Calculations on neutral interstitial hydrogen in monoclinic In3GaN2As2 (space group #8) (48-atom host supercell, chemical potentials taken from the elemental phases) with optB88-vdW (remark: doubtful: it includes the strain energy of another functional's geometry) yield a formation energy of 0.37 eV.